{"formula": "NdCoAsO", "sg": "P4/nmm", "xc": "r2SCAN meta-GGA", "shear modulus [GPa]": 54, "E-modulus [GPa]": 138}